crystal, case, functional, remark, result
AlCpCl2* → AlCpCl* + Cl* on the Al/Rh-terminated RhAl(110) surface, -, optB88-vdW//rev-vdW-DF2, "the same calculation in rev-vdW-DF2 missed its lab check; an adsorbate's ring lies on the surface, and has nearly left its metal", activation barrier from the adsorbed reactant 0.26 eV
GaAs (gallium arsenide), "O_As-Se_As pair, charge +1, spin 1/2, about Cs symmetry, nucleus: O with 3 Ga at 2.01 to 2.02 Å, part of the defect, 2.98 Å from the atom with the most spin", PBEsol on HSE06 geometries, this charge is never the stable one, isotropic ¹⁷O hyperfine coupling a -109 MHz; axial ¹⁷O hyperfine coupling b (A∥ = a + 2b) -6.64 MHz; quadrupole coupling eQVzz/h of ¹⁷O 6.24 MHz; net spin on the atom (in its Voronoi cell) 0.083 electrons